formula & space group & theory & result \\
\hline
Au₅ZnSb & P4/mmm & r2SCAN meta-GGA & mean Bader charge (Au) -0.26 e; mean Bader charge (Zn) 0.72 e; mean Bader charge (Sb) 0.59 e \\
Fr2K2OI2 & I4/mmm & r²SCAN+rVV10 & distance to the next valence band 0.00 eV \\
Zr₂IrAl & P2₁/m & r2SCAN meta-GGA & interband ε2 (3 eV) 16; interband ε2 (5 eV) 11 \\
Ag₃(O₂)F₂ & C2/m & r2SCAN meta-GGA & bulk over shear modulus 6.20; longitudinal sound speed 3.39 km/s; transverse sound speed 1.23 km/s; mean sound speed 1.40 km/s; Debye temperature 175 K; minimum lattice thermal conductivity 0.57 W/(m K) \\
ScOs₃B₄ & Cmcm & r2SCAN meta-GGA & permittivity at 633 nm (ε1) 21; permittivity at 633 nm (ε2) 14 \\
MgPt2Ga & I4/mmm & r2SCAN meta-GGA & states at the Fermi level per eV per atom of its element (Pt 5d) 0.14; states at the Fermi level per eV per atom of its element (Ga 4s) 0.056; states at the Fermi level per eV per atom of its element (Ga 4p) 0.28 \\
Mn₅Al₈ & I4̄3m & r2SCAN meta-GGA & states at the Fermi level per eV per atom of its element (Mn 3d) 0.56; states at the Fermi level per eV per atom of its element (Al 3p) 0.14 \\
Na₆WO₆ & R3̄ & r2SCAN meta-GGA & volume 12.8 Å³ per atom \\